We ran the study of adsorption in HSE06+D4 (starting from r²SCAN's structures) on the (001) surface of ZrPtGe (space group Pnma) and found that its OH adsorption energy (HSE06+D4) is -1.27 eV.